Ag1 Br1 Sr1 Te1 [P4/nmm, No. 129]; GGA-PBEsol; average volume per atom: 27.0 A^3/atom
In2AlP3 [Cm]; r²SCAN; average volume per atom: 23.8 A^3/atom
Al1 Mg1 Pt2 [P4/mmm, No. 123]; GGA-PBEsol; average volume per atom: 14.9 A^3/atom
Ba2 S2 Se2 Ta1 [I4/mmm, No. 139]; r²SCAN+rVV10; average volume per atom: 26.9 A^3/atom
Al1 As1 Ga1 Sb1 [Pmm2, No. 25]; HSE; average volume per atom: 25.9 A^3/atom
Ag2TeCl6 [R-3]; rev-vdW-DF2; average volume per atom: 25.4 A^3/atom
Au1 Ca1 In4 Ir1 Sr1 [P1, No. 1]; r²SCAN; average volume per atom: 24.0 A^3/atom
Br5 I1 Ti2 [Amm2, No. 38]; rVV10; average volume per atom: 29.5 A^3/atom
K2MgZrSeS3 [Pm]; GGA-PBEsol; average volume per atom: 23.3 A^3/atom
Mg3 Pd2 Rh1 Y3 [P-62m, No. 189]; r²SCAN; average volume per atom: 21.4 A^3/atom
Al2 Ba3 O9 Ti1 [P-3m1, No. 164]; r²SCAN; average volume per atom: 12.3 A^3/atom
MnFe3Co [Cm]; GGA-PBEsol (remark: doubtful); average volume per atom: 10.0 A^3/atom
Ag2 Cd1 Si1 Te4 [I-42m, No. 121]; HSE; average volume per atom: 31.6 A^3/atom
Fe4 S4 Se3 Te1 [Cm, No. 8]; PET-OMat-S (machine-learned potential); average volume per atom: 15.9 A^3/atom
Ni3InAl2 [P4/mmm]; r²SCAN; average volume per atom: 12.9 A^3/atom
Li1 Na1 S4 Sb1 Sc1 [P2/m, No. 10]; r²SCAN; average volume per atom: 20.3 A^3/atom